Simulation summary

Compound, Theory, Remark, ΔE(Re_Ir–V_Ir) vs. the lowest-energy Re configuration there [eV]
Re diffusion in bulk fcc Ir, RPBE, the same calculation in r2SCAN missed its lab check; not relaxed in its magnetic state, 1.53